DFT results

r²SCAN predicts that TaVB4 (P6/mmm) (1 + 1 superlattice) has an electrons' mean free path at 300 K of 7.099 nm. PBE0 gives LaCoH6 (R-3m) a calculated band gap of 3.84 eV. r²SCAN+SOC gives TaAuPtPd (I-4m2) a density of states within about 0.2 eV of the Fermi level of 0.735 states/eV per atom and a mean Fermi velocity of 2.675 10⁵ m/s. GGA-PBEsol gives W2Ge3 (I4/mmm) a density of states within about 0.2 eV of the Fermi level of 0.484 states/eV per atom, a Drude plasma energy (mean over directions) of 4.836 eV, a Drude plasma energy (in the basal plane) of 4.866 eV, a Drude plasma energy (along c) of 4.774 eV, a resistivity times mean free path, ρλ (mean over directions) of 12.99 10⁻¹⁶ Ω m² and a resistivity times mean free path, ρλ (in the basal plane) of 11.73 10⁻¹⁶ Ω m². SevenNet-0 (machine-learned potential) predicts that SrZnCdF6 (P312) has a volume of 16.0 Å³ per atom. r²SCAN gives Mg2Ni3PdAl2 (I4mm) a calculated band gap of 0.00 eV. r²SCAN gives TiRuGa (P-62m) a density of states within about 0.2 eV of the Fermi level of 0.304 states/eV per atom. HSE predicts that ordered Mg0.75Zn0.25O (R-3m) ([0001] axis strained uniaxially by -1%) has a calculated smallest direct gap of 5.304 eV.